First-principles data

## YAuZn (space group I4mm)
PW91+SOC results
remark: doubtful
density of electronic states g(E) within roughly 0.4 eV on either side of the Fermi level: 0.476 states/eV per atom

## trigonal TaNbSi2C4 (space group P3m1), superlattice with 1/1 periodicity
rSCAN results
density of electronic states g(E) within roughly 0.4 eV on either side of the Fermi level: 0.341 states/eV per atom